Computed values

crystal	symmetry	system	theory	remark	result
Mn2BiAs	P-6m2	-	DFT (LDA)	-	mean density of states in a window of roughly ±0.2 eV centred on E_F 0.572 states/eV per atom; average v_F 3.918 10⁵ m/s; spin polarisation in the vicinity of the Fermi level 4.44 %; max. atomic spin moment m_s 3.328 Bohr magnetons
W2SSe3	P3m1	-	PET-OMat-S+D3(BJ) (machine-learned potential)	-	total energy with respect to the Pmn21-ordered phase 2.685 meV/atom
AuCuSn8	C222	+0.5% uniaxial strain along [010]	SevenNet-0 (machine-learned potential)	-	E_strain 0.060 meV/atom; uniaxial stress σ (positive in tension) 0.145 GPa
SnO2	P3221	-	DFT-PBE	doubtful	min. optical phonon freq. at Γ (imag. as negative) 94.18 cm^-1